DFT results

Task: estimate the HSE06 result for Ca6AgAuIn4 [I4/mmm].
Answer: DOS within ~0.4 eV of E_F 0.439 states/eV per atom and energy of mixing ΔE_mix (reference states: Ca3AgIn2 and Ca3AuIn2, both in space group P4/mmm) 0.461 meV per atom